Formula & Symmetry & Case & Functional & Theoretical band gap Eg [eV] \\
\hline
YBiO2Cl2 & - & 2D slab & HSE06@PBE & 5.0 \\
In2GaP3(010) surface & Imm2, orthorhombic & 6.1 Å thin film & HSE06@PBE & 1.3 \\